DFT results

formula	space group	theory	remark	ω_max(Γ) [cm^-1]
AsSbSeTe2	#12	rVV10	without LO-TO splitting	185
Mg3S2Se	Immm	GGA-PBEsol	without LO-TO splitting	281